Simulation summary

According to HISS, HgMg3S2Te2 (space group Cm, No. 8) has a theoretical band gap of 1.37 eV.
According to r2SCAN+D3(BJ)-ATM, LiCa2PSe (space group P4/mmm) has a theoretical band gap of 1.79 eV.
According to DFT (PBEsol), Zr3NbSi4 (space group Pm, No. 6) has a compression modulus of 162 GPa.
At the r2SCAN+D3(BJ) level, Bi2S2Se (space group R-3m, No. 166) (under uniaxial strain of +1.6% in the [1-100] direction, other dimensions fixed) (remark: without LO-TO splitting) shows a top zone-centre optical mode of 255 cm-1.